Computed values

Task: estimate the PBEsol result for the (100) surface of Ir3Ni (space group I4/mmm) (3.7 Å film).
Answer: work function 5.60 eV

Q: What does PBEsol give for VHf2C3(110) surface (space group I4/mmm, tetragonal) (film thickness 9.0 Å)?
A: The work function is 3.86 eV.

Task: estimate the HSE06 result for a (100)-oriented film of Rh3Ru (about 8 Å thick, with cobalt in place of the outermost ruthenium) (remark: doubtful).
Answer: work function 4.64 eV

Task: estimate the rVV10 result for a 2D sheet of VHfS2Se2 (space group C2/m, monoclinic) (thickness 1 layer).
Answer: work function 5.75 eV

Task: estimate the PBEsol result for Ag3SiTe4(110) surface (space group Pmn2_1, orthorhombic) (film thickness 11.3 Å).
Answer: work function 5.00 eV

Q: What does r2SCAN give for ZnMg4Ca2(0001) surface (space group R-3m, rhombohedral) (film thickness 7.4 Å) (remark: doubtful)?
A: The work function is 3.67 eV.

Q: What does HSE06 give for a (010)-oriented film of InPt2Y (thickness ≈ 9 Å, indices referred to the ordered cell)?
A: The work function is 4.13 eV.

Task: estimate the PBEsol result for the (100) surface of Ta5Mo (space group C2/m) (14.7 Å film).
Answer: work function 3.92 eV

Task: estimate the PBEsol result for the (010) surface of U2CrN3 (space group Immm) (5.5 Å film) (remark: doubtful).
Answer: work function 2.74 eV

Q: What does rVV10 give for a 2D sheet of Nb2NiS6 (space group C2/m, monoclinic) (thickness 1 layer)?
A: The work function is 5.79 eV.

Task: estimate the LDA result for PbCa(101) surface (space group P4/mmm, tetragonal) (film thickness 11.2 Å).
Answer: work function 3.68 eV

Task: estimate the AM05 result for the (100) surface of Fe5B2 (space group Cmmm) (5.8 Å film).
Answer: work function 4.07 eV

Q: What does r2SCAN+SOC give for Cu4Mo(110) surface (space group I4/mmm, tetragonal) (film thickness 3.6 Å)?
A: The work function is 4.54 eV.

Task: estimate the PBEsol result for PtScGe(001) surface (space group Pnma, orthorhombic) (film thickness 3.7 Å).
Answer: work function 3.27 eV

Task: estimate the PBEsol result for a (010)-oriented film of Ru2Si (ca. 8 Å thick).
Answer: work function 4.87 eV

Q: What does BEEF-vdW give for Ni3La3Ge2(110) surface (space group Cmcm, orthorhombic) (film thickness 7.8 Å)?
A: The work function is 3.09 eV.

Q: What does HSE06 give for Ga6NiLa2(111) surface (space group Fm-3m, cubic) (film thickness 15.3 Å)?
A: The work function is 3.92 eV.

Task: estimate the v2-sregTM result for a (110)-oriented film of PtRuP (about 8 Å thick, with gold in place of the outermost platinum).
Answer: work function 4.69 eV

Task: estimate the PBEsol+U result for substitutional Ru on the Mn site in a sheet of NiMn2O8 (1-in-6 replacement) (remark: doubtful).
Answer: work function 6.72 eV

Task: estimate the rVV10 result for a (110)-oriented film of ScLa4Mg3 (about 11 Å thick, with yttrium in place of the outermost lanthanum).
Answer: work function 3.45 eV

Q: What does vdW-DF2 give for In2PdCa(001) surface (space group Cmcm, orthorhombic) (film thickness 7.7 Å)?
A: The work function is 3.80 eV.

Q: What does r2SCAN+rVV10 give for CoNbHfSi2(010) surface (space group C2/m, monoclinic) (film thickness 3.8 Å)?
A: The work function is 4.52 eV.

Q: What does r2SCAN give for Ga5FeRu4(110) surface (space group P4/mmm, tetragonal) (film thickness 6.3 Å) (remark: doubtful)?
A: The work function is 4.77 eV.

Q: What does SOGGA give for the (110) surface of Au2AgAl (space group P4/mmm) (4.4 Å film)?
A: The work function is 4.53 eV.

Task: estimate the HSE06 result for Al2GaCuRh2Hf3(010) surface (space group Amm2, orthorhombic) (film thickness 6.2 Å).
Answer: work function 4.24 eV

Q: What does PBEsol give for the (100) surface of Zr2PdAl2 (space group P4/mbm) (12.9 Å film)?
A: The work function is 3.56 eV.

Q: What does r2SCAN give for CuPt2Co(110) surface (space group P4/mmm, tetragonal) (film thickness 7.6 Å)?
A: The work function is 5.07 eV.

Task: estimate the PBEsol result for the (11-20) surface of Ru (space group R-3m) (5.4 Å film).
Answer: work function 4.60 eV
In the lab, Ru (P63/mmc) shows a work function of 4.6 eV (polycrystal).

Task: estimate the HISS result for Ni2MoSi2(100) surface (space group P4/mbm, tetragonal) (film thickness 13.4 Å).
Answer: work function 5.35 eV

Q: What does HSE06 give for TcCs2Br6(110) surface (space group Fm-3m, cubic) (film thickness 3.7 Å)?
A: The work function is 5.61 eV.

Task: estimate the PBEsol result for SnNb(001) surface (space group Cmcm, orthorhombic) (film thickness 11.1 Å).
Answer: work function 3.82 eV

Q: What does r2SCAN+rVV10 give for the (100) surface of CaPtGe (space group Imm2) (10.8 Å film)?
A: The work function is 3.68 eV.